Computed values

r2SCAN on HSE06 geometries run on 4H-silicon carbide, (Mg_Si–P_C) defect complex, 4H polytype, charge +2, spin 3/2, on the quasi-cubic site of C and the quasi-cubic site of Si, about C3v symmetry, nucleus: P with 3 Si at 2.17 Å and 1 Mg at 2.39 Å, part of the defect, 3.18 Å from the atom with the most spin finished: net spin on the atom (in its Voronoi cell) = 0.202 electrons
r2SCAN ΔSCF on r2SCAN+rVV10 geometries run on bare 2×2 adatom–rest-atom reconstructed (111) face of Si, N atom (bonded to 2 H and C) of intact adsorbed aniline, coverage 0.65 per nm² (remark: the real surface's full reconstruction is left out) finished: core-level N 1s binding energy (from the vacuum level of the adsorbate-free surface, calibrated to one measured line) = 404.22 eV
r2SCAN+rVV10 run on polar orthorhombic (Pca21) ZrO2 with V on 3.12% of the cation sites and N on 1.56% of the anion sites, stress-free, one quasi-random Zr31VO63N cell, single domain, axis 1 the long one and 3 along the polarization as counted from fluorite (remark: not checked against measurements) finished: piezoelectric constant e31 = -2.09 C/m², piezoelectric constant e32 = -2.12 C/m², piezoelectric constant e15 = -0.34 C/m², piezoelectric constant e24 = 0.72 C/m²
LAK on r2SCAN geometries run on Si-doped InSb (F-43m, 9.0×10²⁰ cm⁻³, 6.25% of Sb sites substituted), periodic array of neutral dopants, at the undoped r2SCAN+rVV10 lattice, no spin-orbit coupling (remark: not checked against measurements) finished: Fermi level below the valence band edge (undoped host with as many holes in jellium) = 0.303 eV
DD-PBE0 on HSE06 geometries run on α-quartz germania, (Al_Ge–Y_Ge) defect complex, charge -1, spin 1/2, about C1 symmetry, nucleus: O with 1 Al at 1.81 Å and 1 Y at 2.22 Å, with the most spin finished: isotropic ¹⁷O hyperfine coupling a = -44.0 MHz, axial ¹⁷O hyperfine coupling b (A∥ = a + 2b) = -132 MHz, quadrupole coupling eQVzz/h of ¹⁷O = -16.4 MHz, net spin on the atom (in its Voronoi cell) = 0.924 electrons
r2SCAN ΔSCF run on amorphous InGaZnO4 (cooled at 270 K/ps), Zn atom (neighbours O at 1.91, 1.99 and 2.03 Å; H at 1.70 Å; nearest metal Zn at 2.87 Å; 1.7 Å from the defect) at an O vacancy holding one H (charge -1; as H on metal; the missing O was bonded to 1 In, 1 Ga and 2 Zn; nearest metals Ga at 1.7 Å, Zn at 1.9 Å, In at 2.1 Å, Zn at 2.2 Å and Zn at 3.4 Å) (remark: not checked against measurements; a learned potential made the glass; metals trap two of the electrons, and in HSE06 such forms are almost never as stable as charge +1; without the cell's charged background, about 0.2 eV higher per unit of positive charge) finished: core-level Zn 2p binding-energy shift (relative to its element's mean in the defect-free film) = 0.24 eV
harmonic transition-state theory on RPBE//rev-vdW-DF2 run on step MoI* → Mo* + I* on the Si-terminated Mo3Si(110) surface with a Si precoverage of 11.8 nm⁻², 1.35 nm² cell (remark: the surface itself rearranges; the barrier may be too high, as the path starts above the reactants' lowest state) finished: log10 of the forward rate constant in s⁻¹ (200 °C) = 6.8, log10 of the forward rate constant in s⁻¹ (300 °C) = 7.7, log10 of the forward rate constant in s⁻¹ (400 °C) = 8.4, log10 of the backward rate constant in s⁻¹ (300 °C, per site at unit coverages) = 9.6
r2SCAN+rVV10 on rev-vdW-DF2 geometries run on bare Rh(111), ordered monolayer of the carboxylic acid C8H8O2 (R-COOH → RCOO* + ½ H2, R = benzyl), 4.02 molecules per nm², 2 per cell (remark: not checked against measurements) finished: reaction energy per molecule (from the uncoated surface and the gas, negative if favourable) = -1.62 eV, work function of the uncoated surface = 5.24 eV